formula, method, remark, reaction energy (each species adsorbed separately) [eV]
the reaction SiHCl* → SiCl* + H* on W(110), RPBE//rev-vdW-DF2, not checked against measurements, -0.49
bond scission of adsorbed SiH2 that gives SiH* and H* on iridium (211), r2SCAN+rVV10//rev-vdW-DF2, not checked against measurements, -2.03